Simulation summary

RbPaOCl4 in C2/m was studied in r2SCAN+rVV10 shifted to the HSE06 gap, where its long-wavelength index of refraction equals 1.80, its electronic dielectric constant equals 3.24, its refractive index at 589 nm equals 1.84, its birefringence Δn at long wavelengths equals 0.066, its double refraction for 589 nm light equals 0.078 and its Abbe value equals 31.
Within r²SCAN, ScMg2Zr in P4/mmm is found to have a principal component of the electric field gradient at the scandium site of -0.76 ×10²¹ V/m², a Sc quadrupolar asymmetry parameter η_Q of 0.00, an absolute value of the nuclear quadrupole coupling constant of scandium of 4.06 MHz, a highest-frequency Sc NQR line of 0.870 MHz, a principal component of the electric field gradient at the magnesium site of -0.06 ×10²¹ V/m² and a Mg quadrupolar asymmetry parameter η_Q of 0.00.